DFT results

When oxygen vacancy with 2 incorporated hydrogen atoms near the interface of monoclinic HfO2(001) on amorphous SiO2 (0.5 Å into the monoclinic HfO2 from interface 2) is calculated with HISS (remark: one site in one model; includes a wider rearrangement of the stack; a nearby site is lower; a lower state of another sort isn't counted; not checked against measurements), the E_B (positive = exothermic binding) from 2 atomic H, same charge +2 on both sides of the reaction is 6.08 eV and the binding energy (positive if bound) relative to 2 free H atoms (Fermi level at mid-gap of monoclinic HfO2) is 6.08 eV.